BrI<sub>2</sub>NaSr (Pnma) by DFT-r2SCAN -> net magnetic moment 0.00 μB per atom
NbSe2I2 (C2/m) by r2SCAN+rVV10 -> net magnetic moment 0.00 μB per atom
PtSe (P4<sub>2</sub>/mbc) by DFT-HSE06 -> net magnetic moment 0.00 μB per atom
HfN<sub>5</sub>Sc<sub>4</sub> (I4/m) by DFT-PBEsol -> net magnetic moment 0.00 μB per atom
Ge<sub>4</sub>Li<sub>2</sub>S<sub>9</sub> (Imm2) by r2SCAN+D4 -> net magnetic moment 0.00 μB per atom
AgAuK<sub>2</sub>Te<sub>2</sub> (C2/m) by DFT-r2SCAN -> net magnetic moment 0.00 μB per atom
C<sub>3</sub>Ca<sub>2</sub>MgO<sub>9</sub> (Pnma) by DFT-r2SCAN -> net magnetic moment 0.00 μB per atom
S<sub>2</sub>SnSr (Pm) by r2SCAN+rVV10 -> net magnetic moment 0.00 μB per atom
BiSbS3 (Pnma) by r2SCAN+rVV10 -> net magnetic moment 0.00 μB per atom
Zn2PdO3 (P-4m2) by DFT-r2SCAN -> net magnetic moment 0.00 μB per atom
Bi2SnS4 (Pnma) by SCAN -> net magnetic moment 0.00 μB per atom
KTe2 (C2/c) by r2SCAN+rVV10 -> net magnetic moment 0.00 μB per atom
AuBi<sub>2</sub>InPt<sub>3</sub>Te (P3m1) by DFT-r2SCAN -> net magnetic moment 0.00 μB per atom
BeTeZr (P-3m1) by DFT-r2SCAN -> net magnetic moment 0.00 μB per atom
InPS<sub>4</sub> (I-4) by DFT (LDA) -> net magnetic moment 0.00 μB per atom
I<sub>4</sub>Nb<sub>2</sub>S<sub>3</sub> (C2) by r2SCAN+D4 -> net magnetic moment 0.00 μB per atom
Cl<sub>2</sub>K<sub>2</sub>PbTe (I4/mmm) by r2SCAN+rVV10 -> net magnetic moment 0.00 μB per atom
Sn17Ge6 (I-43m) by DFT-r2SCAN -> net magnetic moment 0.00 μB per atom
O<sub>25</sub>Ta<sub>9</sub>V (I-4) by DFT-HSE06 -> net magnetic moment 0.00 μB per atom
YGa2N3 (Cmc21) by DFT-r2SCAN -> net magnetic moment 0.00 μB per atom
CuIn<sub>5</sub>K<sub>4</sub>Se<sub>10</sub> (P-1) by r2SCAN+rVV10 -> net magnetic moment 0.00 μB per atom
ILaO (Imm2) by r2SCAN+rVV10 -> net magnetic moment 0.00 μB per atom
MgCuAs (I-4c2) by DFT-r2SCAN -> net magnetic moment 0.00 μB per atom
ordered IrSb<sub>2.5</sub>As<sub>0.5</sub> (C2/m) by DFT-r2SCAN -> net magnetic moment 0.00 μB per atom
BaZn13 (Fm-3c) by DFT-r2SCAN -> net magnetic moment 0.00 μB per atom
O<sub>4</sub>SiV (Cmcm) by DFT-r2SCAN -> net magnetic moment 0.00 μB per atom
Cr3BeSiB4 (Imm2) by DFT-r2SCAN -> net magnetic moment 0.00 μB per atom
CdSb<sub>4</sub>Sn<sub>2</sub>Zn (I-4) by r2SCAN+rVV10 -> net magnetic moment 0.00 μB per atom
F<sub>8</sub>OS (Cc) by r2SCAN+rVV10 -> net magnetic moment 0.00 μB per atom
CaCsInS<sub>3</sub> (Cmcm) by optB88-vdW -> net magnetic moment 0.00 μB per atom
chalcopyrite GeN<sub>2</sub>Zn by DFT-r2SCAN -> net magnetic moment 0.00 μB per atom
Ti3Sn7O20 (Cmmm) by DFT-r2SCAN -> net magnetic moment 0.00 μB per atom